DFT results

crystal; symmetry; system; functional; remark; surface energy [J/m²]
AgCu6; Immm; (110) surface, 8.4 Å film; PBEsol; -; 1.47
Cu3Ni2Pt; P-6m2; (11-20) surface, 6.4 Å thick film; SevenNet-0 (machine-learned potential); -; 1.57
anti-B-sesquioxide-type Mg3N2; -; (001) surface, 10.6 Å thick film; r²SCAN+rVV10; doubtful: it includes the strain energy of another functional's geometry; 2.58
InAl3Sb4; Cm; (010) surface, 8.9 Å film; r2SCAN; -; 0.57
Ag5Ti2; I4/mmm; (110) surface, 8.2 Å thick film; r²SCAN+rVV10; doubtful: it includes the strain energy of another functional's geometry; 1.70
FrKCl2; R-3m; (11-20) surface, 7.0 Å film; PET-MAD-S 1.6+D3(BJ) (machine-learned potential); -; 0.27
IrCdRbCl6; P312; (11-20) surface, 13.0 Å thick film; PBEsol; -; 0.38
NiTeS2; R-3m; (11-20) surface, 3.4 Å thick film; PBEsol; -; 0.33